Task: estimate the hybrid DFT (HSE06) result for Cu₂Zn₃ (R3̄m) (constrained to the Pd₂Zn₃ lattice).
Answer: calculated band gap 0.0 eV

Q: What does DFT (PBEsol) give for ordered In₀.₂Al₀.₈As₀.₂P₀.₂Sb₀.₆ (Cm)?
A: The volume is 27 Å³/atom.

Q: What does GW (G0W0@r2SCAN) give for Al₄NP₃ (P4̄m2)?
A: The calculated band gap is 2.1 eV.

Q: What does DFT (LDA) give for CsRbHfBr4I2 (Cm) (remark: doubtful: it includes the strain energy of another functional's geometry)?
A: The energy of formation is -1.8 eV/atom.

Task: estimate the DFT (PBEsol) result for Sr₃Li₂Mg₂P₄ (P3̄m1).
Answer: energy of formation -1.0 eV/atom

Q: What does DFT (r2SCAN) give for CuCo₃Pt₂ (P2/m)?
A: The volume is 13 Å³/atom.

Task: estimate the rev-vdW-DF2 result for BaZn₂P₂ (P3̄m1).
Answer: mean electron mass 0.13 m_e

Q: What does DFT (r2SCAN) give for MgInZr₈Ag₂ (I4/mmm)?
A: The energy of formation is -0.1 eV/atom.